DFT results

r2SCAN run on zincblende MgSe(110) (F-43m, No. 216), 8.4 Å film finished: electron affinity = 3.10 eV
HSE06@PBE run on rutile HfO2(100), 7.3 Å film finished: electron affinity = 3.21 eV; vs measured: HfO2 (phase not stated): electron affinity = 2.7 eV